First-principles data

Q: What does r2SCAN meta-GGA give for TiCrAl6 (P4/mmm, No. 123)?
A: The lattice constant a is 3.824 Å and the lattice constant c is 8.284 Å.